DFT results

With transition-state theory on rev-vdW-DF2//r2SCAN+rVV10, we obtain for the ligand transfer F* + AlCl2(CH3) → Cl* + AlFCl(CH3), which hands Cl to a top Al atom (originally bonded to 2 O and 2 F) on a-Al₂O₃ with an areal fluorine density of 7.2×10¹⁴ cm⁻² (1.11 nm² cell) (remark: r2SCAN+rVV10 missed its lab check on barriers; a higher saddle may lie on the way; one patch of a glass that a learned potential made; the products lie above the transition state; the surface is metastable, as it has a lower form) a base-10 logarithm of the forward rate constant in s⁻¹ at 150 °C, with the adsorbed state as the initial state of 5.6, a base-10 logarithm of the forward rate constant in s⁻¹ at 250 °C, with the adsorbed state as the initial state of 6.9 and a base-10 logarithm of the forward rate constant in s⁻¹ at 350 °C, with the adsorbed state as the initial state of 7.8.

Calculations on ZrO2 (space group P42/nmc) (tetragonal structure, in tension along [110], other stresses relaxed) with r2SCAN meta-GGA yield a true stress at 1% elongation of 4.26 GPa and a true stress at 2.5% elongation of 10.5 GPa.

With harmonic transition-state theory on optB88-vdW//rev-vdW-DF2, we obtain for the reaction SiH3CH3* → SiH2CH3* + H* on Si-terminated MnP-type RhSi(011) (axes b < a < c) precovered with 8.8 CH3 per nm² (1.58 nm² cell) (remark: the same calculation in rev-vdW-DF2 missed its lab check on clean surfaces' barriers; the layer has a lower arrangement that the search missed; the barrier may be too high, as the path starts above the reactants' lowest state; counts from the reactant's rearranged layer; the top may be too high, as its layer is in a higher form than the reactant's; the search may have missed a lower arrangement of the layer) a log10 γ (reaction probability per gas-phase collision with the surface, no blocking by the layer, 300 °C) of -14.1.

With HSE06 hybrid DFT, we obtain for Nb on Si's site in 4H-SiC (space group P63mc) (4H polytype, charge 0, spin 1/2, on the quasi-cubic site of Si, about C1 symmetry, nucleus: Si with 4 C at 1.85 to 1.89 Å, 3.16 Å from the atom with the most spin) (remark: not fully relaxed; the isotropic part lacks core polarization) a smallest-magnitude principal value of the ²⁹Si hyperfine tensor of -45.3 MHz, a ²⁹Si hyperfine parameter A_2 (principal values ordered by magnitude) of -45.7 MHz and a largest-magnitude principal value of the ²⁹Si hyperfine tensor of -52.6 MHz.

With optB88-vdW//rev-vdW-DF2, we obtain for Al(CH₃CH(CH₂)CH₃)3 on Al-terminated Ni₂Al₃(10-11) (remark: the same calculation in rev-vdW-DF2 missed its lab check; some starts fell apart, so it may be short-lived) an adsorption energy, with more negative values meaning stronger binding of -1.57 eV and a ΔE_f (vs. Al(s), CH₄(g), H₂(g)) of 6.00 eV.

Calculations on Mo_Al near the a-Al₂O₃/a-InGaZnO₄ interface (0.6 Å into the amorphous Al2O3 from interface 2, at a site bonded to 4 O, Fermi level at the VBM of amorphous InGaZnO4, against bcc Mo and fcc Al) with HISS (remark: one site in one model; includes a wider rearrangement of the stack; not converged with the cell's size; an unsure charge correction; a hybrid's energy for a metal is a doubtful reference; not checked against measurements) yield a formation energy (q = +3) of -4.75 eV.

Calculations on the Si₂H₆* → 2 SiH₃* step on TiSi₂(111) (C54 phase, Si-terminated) at a precoverage of 1.7 C₆H₆ per nm² (1.82 nm² cell) with harmonic transition-state theory on rev-vdW-DF2 (remark: this method missed its lab check on clean surfaces' barriers; an adsorbed state may be short-lived; it may split as it lands; the saddle is mainly another motion than the bond's breaking; further bonds break past the saddle) yield a 200 °C forward rate constant, log10(k/s⁻¹) of 10.7, a 300 °C forward rate constant, log10(k/s⁻¹) of 10.9 and a 400 °C forward rate constant, log10(k/s⁻¹) of 11.0.

Calculations on Al(C₂H₅)₃Cl/D0_23-ZrAl₃(110) (Al-terminated) with optB88-vdW//rev-vdW-DF2 (remark: the same calculation in rev-vdW-DF2 missed its lab check) yield a formation energy w.r.t. Al(s) + CH₄(g) + HCl(g) + H₂(g) of 1.28 eV.

Calculations on the reaction B-N + CH3OH → B-OCH3 + H-N of one molecule with one B-N bond in Si₂₈B₂₄N₅₄C₈H₁₀ model of amorphous SiBCN with 8 at.% hydrogen (mean over 3 typical bonds) with PBE0-D3(BJ) on r2SCAN+rVV10 geometries (remark: barely checked against measurements; the glass is a bond-switching model; this glass's gap and easiest reactions may be those of defects; probably about 0.2 eV too low, to judge by coupled cluster on molecules; many such bonds gave no path; at some sites the attacked bond doesn't fully break; at some sites the H passes by way of another atom) yield a reaction barrier measured from the free molecule and the empty glass of 1.32 eV and a reaction barrier measured from the molecule's most stable state beside the bond of 2.04 eV.

With r2SCAN meta-GGA, we obtain for an ordered alloy with vanadium at a site fraction x = 1/16 on the tungsten sublattice of W (space group Im-3m) (neutral W15V cell of symmetry Pm-3m, in tension along [100], other stresses relaxed) a true stress at 1% elongation of 4.50 GPa, a true stress at 2.5% elongation of 10.6 GPa, a true stress at 5% elongation of 18.8 GPa, a true stress at 7.5% elongation of 25.2 GPa, a true stress at 10% elongation of 29.5 GPa and a true stress at 12.5% elongation of 31.5 GPa.

With HSE06 on r2SCAN geometries, we obtain for an In atom (neighbours O at 2.06, 2.13 and 2.19 Å; nearest metal Ga at 3.12 Å; 2.06 Å from the defect) with the most spin in its sphere at an O vacancy (charge +1; the missing O was bonded to 1 In and 2 Ga; nearest metals In at 2.1 Å, Ga at 2.2 Å, Ga at 2.4 Å, Ga at 2.8 Å and Ga at 2.8 Å) in amorphous indium-gallium oxide (1:5 In:Ga) (remark: not checked against measurements; a learned potential made the glass; this method's Ga and In couplings were 30 to 70% too small in two measured radicals; the isotropic part lacks core polarization; this form is never the stable one in HSE06) an isotropic hyperfine interaction with the indium-115 nucleus of 6966 MHz, a principal value of A(¹¹⁵In) with the smallest magnitude of 6880 MHz, a middle eigenvalue of the In-115 hyperfine matrix (ordered by magnitude) of 6880 MHz and a ¹¹⁵In A-tensor principal value (largest by absolute value) of 7138 MHz.

With LAK on r2SCAN geometries, we obtain for an O atom (bonded to 1 In and 2 Zn at 1.92 to 2.05 Å) in amorphous InGaZnO_x (In/Ga/Zn molar ratio 1/3/2) (defect-free, quenched sample 6) (remark: such values missed their lab check; a learned potential made the glass) a ¹⁷O C_Q of 4.36 MHz.

Calculations on a periodically ordered alloy containing 1 P_Ge per 16 Ge lattice sites in Ge (space group Fd-3m) (neutral Ge15P cell of symmetry F-43m, in shear on (111) along [11-2], other stresses relaxed) with DFT (PBEsol) yield a shear force per unit deformed area at 1.4% shear strain of 0.33 GPa, a shear force per unit deformed area at 3.5% shear strain of 0.79 GPa, a shear force per unit deformed area at 7% shear strain of 1.46 GPa, a shear force per unit deformed area at 10.5% shear strain of 2.16 GPa, a shear force per unit deformed area at 14% shear strain of 2.80 GPa and a shear force per unit deformed area at 17.5% shear strain of 3.35 GPa.

With RPBE, we obtain for AlN (space group F-43m) (in tension along [100], other stresses relaxed) (remark: not checked against measurements; in r2SCAN an instability sets in before the peak) an engineering tensile strain at peak stress of 45 %.

Calculations on gallium interstitial near the heterointerface of an amorphous HfO₂ film on amorphous InGaZn₄O₇ (0.1 Å into the amorphous HfO2 from interface 2, bonded to 5 O at charge +3, bonded to 5 O at charge +1) with HISS (remark: one site in one model; one charge is only metastable; the same calculation in HSE06 missed its lab check) yield a +3/+2 trap level above the valence band edge of amorphous InGaZn₄O₇ of 4.69 eV and a +3/+1 trap level above the valence band edge of amorphous InGaZn₄O₇ of 3.69 eV.

With r2SCAN meta-GGA, we obtain for an O atom (bonded to 2 In and 2 Ga; 3.81 Å from the defect) at interstitial H (charge +1; as a hydroxyl; nearest metals In at 2.6 Å, Ga at 2.7 Å, In at 2.7 Å, In at 2.8 Å and In at 2.8 Å) in amorphous InGaZnO_x (In/Ga/Zn molar ratio 3/1/1) (remark: such values missed their lab check; a learned potential made the glass; the sign means little, as η is near 1) a ¹⁷O C_Q of 2.02 MHz and a quadrupolar asymmetry parameter η_Q of 0.98.